Computed values

Formula  Symmetry  Theory  Result
Fm-3m ZrO2(111) on P-1 In4Sn3O12(01-1)  -  r²SCAN+rVV10  interface separation energy 2.32 J/m²; smallest cross-interface atomic separation 2.05 Å; interface dipole potential 0.0201 eV
interface between Pt₃Sn(111) and SrO-terminated cubic perovskite-structured SrTiO₃(001)  -  r²SCAN+rVV10 with HSE06 band edges  n-type Schottky barrier 1.27 eV
hexagonal Y₃Zr₃NiSb₂  P6̄2m  GGA-PBEsol  ρ 6.64 g/cc; decomposition energy ΔE_d (compound minus competing phases) 87 meV per atom; D(E_F) 1.75 per eV per atom
Ir(111) on SiO2(0001) (quartz structure)  -  r²SCAN+rVV10 with HSE06 band edges  n-type Schottky barrier 3.43 eV